{"formula": "alpha-cristobalite SiO2 (101) surface carrying 4.9 × 10¹⁴ single silanols/cm²", "case": "band of the O-H stretch of weakly hydrogen-bonded OH bonded to Si (one mode per cell) at the reacting site after the step O-Hf(OMe)3* + H2S → O-Hf(OMe)2(SH)* + MeOH (earlier: Hf(OMe)4 monomer binds at O-H and loses OMe as MeOH), 1.6 nm² per periodic cell", "xc": "PBEsol", "remark": "such values missed their lab check in r2SCAN+rVV10; the product may have lower forms", "harmonic wavenumber [cm⁻¹]": 3385}